Computed values

We ran MACE-MPA-0 (machine-learned potential) on Ca2 Ge1 O4 (P21/c, monoclinic) (with the lattice vectors of Ca2SiO4) and found that its bulk modulus is 101 GPa.